First-principles data

Au2Ti2Ta2N3 (R-3m) by DFT (r2SCAN) -> largest site-resolved magnetic moment 0.58 μB, magnetisation μ_0M 0.00 T, absolute DOS spin polarization at E_F 0.00 %, energy of the lowest non-ferromagnetic order relative to the ferromagnetic state -14 meV per magnetic atom